We ran HSE12 on Ba2NiGe (R3m, rhombohedral) and found that its density of states within about 0.2 eV of the Fermi level is 0.367 states/eV per atom and its mean Fermi velocity is 4.441 10⁵ m/s.
When LuScO2BrCl (Pmm2, orthorhombic) is calculated with DD-RSH-CAM, the calculated smallest direct gap is 7.003 eV.